Calculated properties

DFT-PBEsol gives HfO2 in P21/c, monoclinic (baddeleyite structure, a < b < c, β = 100°, (110)[00-1] shear, all other stress components relaxed) (remark: the same calculation in r2SCAN missed its lab check) a theoretical shear strength at the first true-stress peak of 8.38 GPa.
DFT-r2SCAN predicts that Al2O3 in R-3c (corundum-type structure, in shear on (0001) along [2-1-10], other stresses relaxed) (remark: this method missed its lab check) has a theoretical shear strength at the first true-stress peak of 19.2 GPa and a normalized ideal shear strength τ_max/G of 0.128.
DFT-PBEsol predicts that Si in Fd-3m (in shear on (001) along [110], other stresses relaxed) (remark: the same calculation in r2SCAN missed its lab check) has a theoretical shear strength at the first true-stress peak of 12.9 GPa.
DFT-PBEsol gives AuAl2 in Fm-3m (fluorite-type structure, in shear on (001) along [100], other stresses relaxed) (remark: the same calculation in r2SCAN missed its lab check; the structure may change to another form before the highest stress) a theoretical shear strength at the first true-stress peak of 4.19 GPa.
DFT-r2SCAN gives SrTiO3 in Pm-3m (cubic perovskite structure, in shear on (110) along [1-10], other stresses relaxed) (remark: this method missed its lab check; in r2SCAN the structure is unstable, or nearly so, even before it's strained; earlier instabilities weren't tested) a theoretical shear strength at the first true-stress peak of 23.3 GPa.
DFT-r2SCAN predicts that C in Fd-3m, cubic (pure shear stress on the (001) plane in the [110] direction) (remark: this method missed its lab check; in r2SCAN an instability sets in before the peak) has a theoretical shear strength at the first true-stress peak of 93.7 GPa and a normalized ideal shear strength τ_max/G of 0.159.
DFT-PBEsol predicts that SiO2 in P3121, trigonal (α-quartz structure, (0001)[-12-10] shear, all other stress components relaxed) (remark: the same calculation in r2SCAN missed its lab check; the structure may change to another form before the highest stress; the functionals may not fail in the same way; the indices depend on the axes' setting, which may be turned 180° about c from the usual one; in r2SCAN an instability sets in before the peak) has a theoretical shear strength at the first true-stress peak of 11.6 GPa.
DFT-r2SCAN predicts that Al in Fm-3m (in shear on (110) along [001], other stresses relaxed) (remark: this method missed its lab check; in r2SCAN an instability sets in before the peak) has a theoretical shear strength at the first true-stress peak of 10.3 GPa and a normalized ideal shear strength τ_max/G of 0.212.